ZnNiPtTi (space group I4̄m2, No. 119), (100) facet, 7.6 Å film | DFT-HSE06 | density of states within about 0.2 eV of the Fermi level 0.504 states/eV per atom
Mo₂N₃ (space group Cm, No. 8), neutral Cᵢ, 30-atom cell | r²SCAN+D3(BJ)-ATM | net spin moment of the cell 0.033 μB | largest spin moment on one atom 0.019 μB
Sc₄SiAsS₂ (space group P2/m, No. 10), Al_Si, 1 in 4 | MACE-MPA-0 (machine-learned potential) | substitution energy 1.53 eV
Pd₃V₂ (space group P2₁/m, No. 11) | DFT-HSE06 | volume 14.0 Å³ per atom
RhCoZnAl (space group F-43m), (110) surface, 10.3 Å film | DFT-r2SCAN | work function 4.74 eV
Bi₃Se₄ (space group R3̄m, No. 166), S_Se (6-fold site), 1 in 16 | rVV10 | substitution energy -0.17 eV
Mn3FeSi4 (space group R3) | DFT (LDA) | density of states within about 0.4 eV of the Fermi level 0.979 states/eV per atom | spin polarisation near the Fermi level -12.09 % | largest spin moment on one atom 0.670 μB
Mn₄CrW (space group F4̄3m, No. 216), Cu_Cr, 1 in 4 | DFT-PBEsol | lattice constant a 6.509 Å | mean distance from the doped site to its 16 nearest neighbours 2.723 Å | change in volume per atom 0.163 %